r2SCAN+rVV10 run on chlorine-passivated Si(100)-2×1 surface with one chlorine atom on each dimer atom, etch step (*Ge)(*Si)(*SiCl)SiCl + HCl(g) → (*Si)(*SiCl)SiCl2 + *GeH (HCl breaking the Si-Ge back bond; Ge in place of one of the site's Si neighbours), cell area 1.18 nm² finished: final-state length of the newly formed Si–Cl bond = 2.06 Å, final-state length of the newly formed Ge–H bond = 1.55 Å
r2SCAN+rVV10 run on silanol-terminated alpha-cristobalite SiO2 (101) surface, 4.9 OH nm⁻², all single silanols, etch step (*NH)3SiF + HCl(g) → (*NH)2SiClF + *NH2 (HCl breaking the Si-N back bond; NH in place of three of the site's O neighbours), 1.63 nm² supercell finished: product-state length of the new Si-Cl bond = 2.08 Å, product-state length of the new N-H bond = 1.01 Å
r2SCAN+rVV10 run on Si0.5Ge0.5(100) 2×1 with a single Cl bonded to each dimer atom, etch step (*Si)SiCl3 → *SiCl + SiCl2(g) (SiCl2 leaving; once the site has reacted with 2 Cl2), 1.22 nm² supercell (remark: includes the strain of a crowded layer; one random arrangement of the alloy) finished: product-state length of the new Si-Cl bond = 2.09 Å